Calculated properties

r2SCAN meta-GGA gives CsBrF2 (R-3m) (+0.75% biaxial strain in the (0001) plane) a lowest zone-centre optic mode frequency (negative when imaginary) of 69.64 cm-1, a one-third of the trace of the high-frequency dielectric tensor of 2.574, an orientationally averaged refractive index in the long-wavelength limit of 1.604 and a ne − no of 0.227.
AM05 gives GaP2Y (P-4m2, no. 115) a lowest zone-centre optic mode frequency (negative when imaginary) of 61.09 cm-1.
DFT (PBEsol) gives BaPb2Te3 (P-3m1) a lowest zone-centre optic mode frequency (negative when imaginary) of 42.66 cm-1.
DFT (PBEsol) gives AlAs2In3Sb2 (R3m, no. 160) a lowest zone-centre optic mode frequency (negative when imaginary) of 27.69 cm-1.
DFT-LDA predicts that AsCLa3 (Pm-3m, no. 221) has a lowest zone-centre optic mode frequency (negative when imaginary) of 61.34 cm-1.
HSE06 hybrid DFT predicts that GdNbO4 (I41/amd, no. 141) has a lowest zone-centre optic mode frequency (negative when imaginary) of 93.06 cm-1.
DFT (PBEsol) predicts that Al2AsNi3 (R-3m, no. 166) has a lowest zone-centre optic mode frequency (negative when imaginary) of -110.7 cm-1.
PET-OMat-S (machine-learned potential) predicts that Ag2La2SiSn (P3m1, no. 156) has a lowest zone-centre optic mode frequency (negative when imaginary) of 59.89 cm-1.
PET-MAD-S 1.6+D3(BJ) (machine-learned potential) gives cinnabar-type CdTe (+1% uniaxial strain along [1-100]) a lowest zone-centre optic mode frequency (negative when imaginary) of 24.20 cm-1.
DFT (PBEsol) predicts that CaLaPdZn2 (Imm2, no. 44) has a lowest zone-centre optic mode frequency (negative when imaginary) of 76.82 cm-1.
r2SCAN meta-GGA gives Lu5YO9 (P3m1) a lowest zone-centre optic mode frequency (negative when imaginary) of 49.47 cm-1, a lattice thermal conductivity at 300 K, averaged over x, y and z of 3.254 W m-1 K-1, a lattice thermal conductivity perpendicular to the c axis at 300 K of 3.514 W m-1 K-1, a lattice thermal conductivity in the c direction at 300 K of 2.734 W m-1 K-1 and an isotopically pure lattice thermal conductivity κ_pure at 300 K, averaged over x, y and z of 3.256 W m-1 K-1.
PET-OMAD-S+D3(BJ) (machine-learned potential) gives H2ILa (R-3m, no. 166) a lowest zone-centre optic mode frequency (negative when imaginary) of 46.43 cm-1.
DFT (PBEsol) predicts that Ag3Pd (Pm-3m) (on the lattice of Ag3Cu) has a lowest zone-centre optic mode frequency (negative when imaginary) of 137.2 cm-1.
PET-OMat-S (machine-learned potential) gives GaMn3 (Fm-3m, no. 225) a lowest zone-centre optic mode frequency (negative when imaginary) of 174.3 cm-1.
PET-OMAD-S+D3(BJ) (machine-learned potential) predicts that WCl6 (R-3) has a lowest zone-centre optic mode frequency (negative when imaginary) of 76.55 cm-1.
PET-OMat-S (machine-learned potential) gives AlPt2Ti3 (P4/mmm, no. 123) a lowest zone-centre optic mode frequency (negative when imaginary) of 63.15 cm-1.